Computed values

Compound  Space group  Functional  Result
trigonal WMoSSe3  P3m1  r2SCAN+D3(BJ)  lowest zone-center optical phonon frequency (negative if imaginary) 25.80 cm-1
monoclinic CsISO2  Cm  AFQMC  cohesive energy (E_coh) 2.780 eV/atom
orthorhombic YRuAl2  Cmcm  r²SCAN  volume per atom 18.9 Å³/atom
orthorhombic Au2Ag  Immm  optB88-vdW  D(E) averaged from about 0.2 eV below to about 0.2 eV above E_F 0.270 states/eV per atom; Fermi-surface average of v_F 12.01 10⁵ m/s